DFT results

## rhombohedral Rb2TlVI6 in R-3
r²SCAN+U+rVV10 results
size of the spin moment per vanadium atom with spin-orbit interaction included: 2.02 μB

## monoclinic K2Ag2UTe4 in C2/m
r²SCAN+rVV10 results
size of the spin moment per uranium atom with spin-orbit interaction included: 2.05 μB

## K2MnSnBr6 in R-3
r²SCAN+U+rVV10 results
size of the spin moment per manganese atom with spin-orbit interaction included: 4.54 μB

## orthorhombic FePd2Pt3 in Cmmm
DFT (r2SCAN) results
size of the spin moment per iron atom with spin-orbit interaction included: 3.49 μB
size of the spin moment per platinum atom with spin-orbit interaction included: 0.35 μB
net spin magnetisation including spin-orbit coupling: 4.91 μB per formula unit

## cubic Ra2AmReO6 in Fm-3m
DFT (r2SCAN) results
size of the spin moment per americium atom with spin-orbit interaction included: 5.05 μB
size of the spin moment per rhenium atom with spin-orbit interaction included: 0.88 μB

## tetragonal Rb3CmF8 in I4/mmm
DFT (r2SCAN) results
absolute local spin moment on curium including SOC: 4.75 μB
net spin magnetisation including spin-orbit coupling: 4.82 μB per formula unit

## FeRhIr2 in Pmm2
DFT (r2SCAN) results
size of the spin moment per iron atom with spin-orbit interaction included: 3.18 μB
size of the spin moment per rhodium atom with spin-orbit interaction included: 0.18 μB

## tetragonal RhPd2Pt in P4/mmm
DFT (r2SCAN) results
size of the spin moment per rhodium atom with spin-orbit interaction included: 0.91 μB
size of the spin moment per palladium atom with spin-orbit interaction included: 0.39 μB
size of the spin moment per platinum atom with spin-orbit interaction included: 0.36 μB
net spin magnetisation including spin-orbit coupling: 1.98 μB per formula unit

## hexagonal Tl3OsF8 in P6_3mc
DFT (r2SCAN) results
size of the spin moment per osmium atom with spin-orbit interaction included: 1.33 μB

## cubic Ba4CrPa3O12 in Im-3m
DFT (r2SCAN) results
size of the spin moment per chromium atom with spin-orbit interaction included: 2.53 μB
size of the spin moment per protactinium atom with spin-orbit interaction included: 0.44 μB
net spin magnetisation including spin-orbit coupling: 1.13 μB per formula unit

## Sc2FeSnC in P4/mmm
DFT (r2SCAN) results
size of the spin moment per iron atom with spin-orbit interaction included: 2.48 μB

## monoclinic Rb2PbPuBr8 in P2/m
r²SCAN+U results
size of the spin moment per plutonium atom with spin-orbit interaction included: 3.85 μB
net spin magnetisation including spin-orbit coupling: 3.88 μB per formula unit